Calculated properties

Compound & Space group & Case & Method & Remark & Result \\
\hline
first-order saddle point on the gas-phase protolysis pathway from SiCl(CH$_{3}$)$_{3}$ + CH$_{3}$OH to Si(CH$_{3}$)$_{3}$(OCH$_{3}$) + HCl & - & S = 0 pathway & ωB97X-D3(BJ) & - & absolute value of the imaginary frequency 167 cm⁻¹; q$_{Hirshfeld}$ (first reactant fragment) -0.21 e \\
ZnO & No. 186 & (a+c)-type threading dislocation, Burgers vector 1/3⟨11-23⟩, line along [0001], glide plane (1-100), core structure: 5/7 ring, dipole array with cores 18 Å apart & r²SCAN & this method missed its lab check; the lowest core is split in two, so its energy depends on the cell; the structures' cores lie at unlike spacings & core energy relative to the lowest-energy core structure in r2SCAN 0.123 eV/Å \\
substitutional defect Sn_In in an unsupported InSe sheet one monolayer thick & - & - & HSE06 & such sites, shapes and spins missed their lab check & N_↑ − N_↓ (q = +1) 0.0 Bohr magnetons; shortest Sn–Se bond length, charge state +1 2.60 angstrom; Bader net charge on tin in charge state +1 0.84 e; N_↑ − N_↓ (q = 0) 1 Bohr magnetons; shortest Sn–Se bond length, charge state 0 2.66 angstrom; Bader net charge on tin in charge state 0 0.77 e \\
MgO & Fm-3m & P on O's site, charge -1, no free-carrier scattering, 1e20 defects/cm³ & r²SCAN + T-matrix and Boltzmann transport & this method missed its lab check on dopants that give free carriers & average defect scattering rate of 2 THz phonons from mass contrast alone 0.033 ns⁻¹; average defect scattering rate of 3 THz phonons from mass contrast alone 0.17 ns⁻¹; average defect scattering rate of 4 THz phonons from mass contrast alone 0.59 ns⁻¹; average defect scattering rate of 6 THz phonons from mass contrast alone 3.7 ns⁻¹; average defect scattering rate of 8 THz phonons from mass contrast alone 8.9 ns⁻¹; average defect scattering rate of 12 THz phonons from mass contrast alone 19 ns⁻¹ \\
a-In–Ga–Zn–O with cation ratio In:Ga:Zn = 4:1:1 & - & O atom (bonded to 2 In and 1 Ga at 1.81 to 2.28 Å), defect-free quenched configuration #2 & r²SCAN with semicore states & such values missed their lab check; a learned potential made the glass & ¹⁷O quadrupole coupling C_Q (eQV_zz/h) 4.65 MHz \\
tin-doped 4H-SiC (P6_3mc) with [Sn_Si] = 7.6×10²⁰ cm⁻³ (1.56% of that sublattice) & - & periodically repeated neutral dopants, h site coordinated by 4 C, r2SCAN lattice constants of the pristine host, site symmetry 3m, no SOC & r²SCAN & not checked against measurements; another form is close in energy, and other methods may prefer it & root-mean-square matrix element for electron scattering by dopants, multiplied by the cell volume, at wavevector transfer 1.18 Å⁻¹ and 0.00 eV from the band edge 10 eV Å³ \\
polar orthorhombic (Pca21) ZrO2 & - & clamped to the polar phase's (111) plane at +1% biaxial strain, in its own lowest orientation & HSE06 on r²SCAN+rVV10 geometries & not checked against measurements & highest occupied electronic level measured from that of the polar Pca2_1 film, with energies lined up at the anions 0.00 eV; conduction-band-minimum shift from the polar Pca21 film's value, anion-aligned 0.00 eV \\
TiN(001)/a-Al$_{2}$O$_{3}$/TiN(001) (+5.2 O/nm²) & - & Al atom (bonded to 1 H at 1.68 Å and 3 O at 1.74 to 1.80 Å; bonded to the added H; 2.8 Å into the amorphous Al2O3 from the electrode's outer plane) at H on O's site (1.8 Å into the amorphous Al2O3 from the electrode's outer plane) in a stack & LAK ΔSCF on r²SCAN geometries & atoms' shifts narrowly missed their lab check; one small model of the interface; the stack has a lower, rebuilt form; the shift's zero is unsure by a few tenths of an eV; the frozen core made Al's shifts 12% off in test molecules & Al 2p XPS chemical shift from the mean binding energy 3–5.5 Å from the metal electrode in defect-free amorphous Al$_{2}$O$_{3}$ -0.11 eV \\